{"formula": "Hf2ZnC", "sg": "R-3m", "case": "(11-20) surface, 8.1 Å film", "xc": "SG4", "density of states within about 0.2 eV of the Fermi energy [states/eV per atom]": 0.693}
{"formula": "(110) Pb4SnS5 surface", "sg": "I4/m, No. 87", "case": "13.1 Å thick film", "xc": "HISS", "ionization potential (IP) [eV]": 4.89}
{"formula": "YSc2InN", "sg": "P2/m, No. 10", "case": "W_Sc, 1 in every 12 substituted", "xc": "HSE", "remark": "doubtful: it includes the strain energy of another functional's geometry", "energy of substitution [eV]": 2.96}
{"formula": "Fr5Br2I3", "sg": "C2/m", "case": "(110) surface, 5.1 Å film", "xc": "GGA-PBEsol", "CBM depth below vacuum [eV]": 2.02}
{"formula": "H8CdC4N6S4", "sg": "P-1, No. 2", "case": "neutral V_C (2-fold site), 46-atom supercell, elemental reference states", "xc": "PET-OMat-S+D3(BJ) (machine-learned potential)", "E_form [eV]": 1.78}
{"formula": "Pd2NiTe2", "sg": "Ibam", "case": "(010) surface, 16.9 Å film", "xc": "HSE", "work function Φ [eV]": 4.76}
{"formula": "Th2Ge", "sg": "I4/mcm", "case": "(101) surface, 9.3 Å film", "xc": "HSE", "calculated energy band gap [eV]": 0.00}
{"formula": "(010) alpha-OsP4 surface", "case": "18.7 Å thick film", "xc": "MVS", "CBM depth below vacuum [eV]": 5.01}